Calculated properties

## GaAlCl4 [Pnna], (001) surface
r2SCAN+rVV10 results
remark: about 0.7 eV less on a face of like energy
semilocal EA: 2.77 eV
ionization energy (IE) calculated with a semilocal XC functional: 7.41 eV

## GaCdSbTe(010) surface [Pmn2$_{1}$, #31]
r2SCAN+rVV10 results
semilocal EA: 4.10 eV
ionization energy (IE) calculated with a semilocal XC functional: 4.80 eV

## BaSiN$_{2}$(010) surface [Cmce, #64]
DFT (r2SCAN) results
semilocal EA: -1.79 eV
ionization energy (IE) calculated with a semilocal XC functional: 1.63 eV

## MgCa$_{3}$Te$_{4}$(201) surface [Cmmm, #65]
DFT (r2SCAN) results
remark: about 0.5 eV more on a face of like energy
semilocal EA: 2.66 eV
ionization energy (IE) calculated with a semilocal XC functional: 4.73 eV